Simulation summary

When W2GeSi3 (space group No. 74) (at 3 GPa) is calculated with PBE, the density of states within about 0.4 eV of the Fermi level is 0.167 states/eV per atom.